Calculated properties

TaCl5 adsorbed on α-cristobalite SiO2(101) with 2.4 × 10¹⁴ OSiMe3 and 2.4 × 10¹⁴ OH per cm², associative (non-dissociative) adsorption at 0.61 nm⁻²
functional: RPBE-D3//r2SCAN+rVV10
remark: not checked against measurements; distant slab atoms move, so it may depend on the cell's size; one of several forms of this termination
electronic adsorption energy ΔE_ads, exothermic negative: -0.51 eV